DFT results

Task: estimate the PBEsol result for Cr₈Mo (I4/mmm).
Answer: electronic DOS in a window of about ±0.2 eV centered on the Fermi energy 0.686 states/eV per atom

Q: What does r²SCAN give for Co₆IrTa (P4/mmm)?
A: The electronic DOS in a window of about ±0.2 eV centered on the Fermi energy is 0.795 states/eV per atom, the electron spin polarization in an energy window around E_F is -67.57 % and the maximum local spin moment is 1.837 Bohr magnetons.

Q: What does r²SCAN give for In₃Ni₄SbSn₂ (P3m1) (-2.4% biaxial strain in the (0001) plane)?
A: The electronic DOS in a window of about ±0.2 eV centered on the Fermi energy is 0.350 states/eV per atom, the strain energy is 10.87 meV atom⁻¹ and the mean in-plane stress σ_∥ (positive = tensile) is -3.935 GPa.

Q: What does optB88-vdW+SOC give for NpPt (Cmcm)?
A: The electronic DOS in a window of about ±0.2 eV centered on the Fermi energy is 2.745 states/eV per atom, the maximum local spin moment is 3.227 Bohr magnetons and the largest orbital moment magnitude on any atom is 3.262 Bohr magnetons.

Q: What does MVS give for Cr3Fe (Cmcm) (-2.4% biaxial strain in the (001) plane) (remark: doubtful: the cells may be in different spin or electronic states, so their differences needn't come from the stated change)?
A: The electronic DOS in a window of about ±0.2 eV centered on the Fermi energy is 0.861 states/eV per atom.

Task: estimate the r2SCAN+rVV10 result for Al₄MnNi₂ (R3̄m) (on the lattice of MnPt2Al4).
Answer: electronic DOS in a window of about ±0.2 eV centered on the Fermi energy 0.329 states/eV per atom, electron spin polarization in an energy window around E_F 23.66 % and maximum local spin moment 3.638 Bohr magnetons

Task: estimate the LAK result for GeMoW₂ (Ama2).
Answer: electronic DOS in a window of about ±0.2 eV centered on the Fermi energy 0.443 states/eV per atom

Task: estimate the rev-vdW-DF2 result for Pt₂S₂Se₄Sn (P3m1).
Answer: electronic DOS in a window of about ±0.2 eV centered on the Fermi energy 0.139 states/eV per atom